First-principles data

H adatom on Ti(0001) / transition-state theory on r²SCAN+rVV10 with PBEsol's prefactor (remark: this method missed its lab check on barriers) / per-path rate constant for hopping in the lowest-barrier direction at 25 °C 3.1e+08 s⁻¹ / per-path rate constant for hopping in the lowest-barrier direction at 100 °C 2.8e+09 s⁻¹ / per-path rate constant for hopping in the lowest-barrier direction at 250 °C 3.5e+10 s⁻¹ / per-path rate constant for hopping in the lowest-barrier direction at 400 °C 1.4e+11 s⁻¹
Mn adatom on Pt(100) / transition-state theory on r²SCAN+rVV10 (remark: this method missed its lab check on barriers) / per-path rate constant for hopping in the lowest-barrier direction at 25 °C 0.0024 s⁻¹ / per-path rate constant for hopping in the lowest-barrier direction at 100 °C 2.7 s⁻¹ / per-path rate constant for hopping in the lowest-barrier direction at 250 °C 8300 s⁻¹ / per-path rate constant for hopping in the lowest-barrier direction at 400 °C 710000 s⁻¹
isolated Al atom adsorbed on 1L-WS₂ at +1.5% biaxial strain / transition-state theory on PBEsol with r²SCAN+rVV10's prefactor (remark: the same calculation in r2SCAN+rVV10 missed its lab check on barriers) / per-path rate constant for hopping in the lowest-barrier direction at 25 °C 2.7e+09 s⁻¹ / per-path rate constant for hopping in the lowest-barrier direction at 100 °C 1.3e+10 s⁻¹ / per-path rate constant for hopping in the lowest-barrier direction at 250 °C 7.8e+10 s⁻¹ / per-path rate constant for hopping in the lowest-barrier direction at 400 °C 2.1e+11 s⁻¹
single copper adatom supported on monolayer PtS₂ in the 1T phase / transition-state theory on PBEsol with r²SCAN+rVV10's prefactor (remark: the same calculation in r2SCAN+rVV10 missed its lab check on barriers) / per-path rate constant for hopping in the lowest-barrier direction at 25 °C 2.9e+08 s⁻¹ / per-path rate constant for hopping in the lowest-barrier direction at 100 °C 1.7e+09 s⁻¹ / per-path rate constant for hopping in the lowest-barrier direction at 250 °C 1.3e+10 s⁻¹ / per-path rate constant for hopping in the lowest-barrier direction at 400 °C 4.1e+10 s⁻¹
lone W atom adsorbed on Rh(111) with both in-plane lattice constants expanded by 3% / transition-state theory on r²SCAN+rVV10 with PBEsol's prefactor (remark: not checked against measurements; the slab's magnetism may be an artefact) / per-path rate constant for hopping in the lowest-barrier direction at 25 °C 24000 s⁻¹ / per-path rate constant for hopping in the lowest-barrier direction at 100 °C 1e+06 s⁻¹ / per-path rate constant for hopping in the lowest-barrier direction at 250 °C 7.1e+07 s⁻¹ / per-path rate constant for hopping in the lowest-barrier direction at 400 °C 7.5e+08 s⁻¹
isolated Pt atom adsorbed on 1L-MoS₂ at +3% biaxial strain / transition-state theory on r²SCAN+rVV10 (remark: this method missed its lab check on barriers) / per-path rate constant for hopping in the lowest-barrier direction at 25 °C 10 s⁻¹ / per-path rate constant for hopping in the lowest-barrier direction at 100 °C 1900 s⁻¹ / per-path rate constant for hopping in the lowest-barrier direction at 250 °C 750000 s⁻¹ / per-path rate constant for hopping in the lowest-barrier direction at 400 °C 2e+07 s⁻¹
S adatom on W(100) / transition-state theory on RPBE with r²SCAN+rVV10's prefactor (remark: the same calculation in r2SCAN+rVV10 missed its lab check on barriers) / per-path rate constant for hopping in the lowest-barrier direction at 25 °C 2800 s⁻¹ / per-path rate constant for hopping in the lowest-barrier direction at 100 °C 200000 s⁻¹ / per-path rate constant for hopping in the lowest-barrier direction at 250 °C 2.7e+07 s⁻¹ / per-path rate constant for hopping in the lowest-barrier direction at 400 °C 4.1e+08 s⁻¹
a single Cu adatom on Al(111) with Bi in a quarter of its top layer / transition-state theory on PBEsol (remark: not checked against measurements; a lower route may have been missed; the adatom is metastable, as it's lower once it enters or rearranges the surface; the adatom is partly embedded, or the surface buckles under it; the added element's arrangement is assumed; the prefactor is assumed, and may be tenfold off) / per-path rate constant for hopping in the lowest-barrier direction at 25 °C 75 s⁻¹ / per-path rate constant for hopping in the lowest-barrier direction at 100 °C 15000 s⁻¹ / per-path rate constant for hopping in the lowest-barrier direction at 250 °C 6.5e+06 s⁻¹ / per-path rate constant for hopping in the lowest-barrier direction at 400 °C 2e+08 s⁻¹